Computed values

| crystal | space group | case | functional | work function [eV] |
|---|---|---|---|---|
| PdRhSc2 | P4/mmm, tetragonal | (110) surface plane, 4.5 Å film | DFT (r2SCAN) | 3.57 |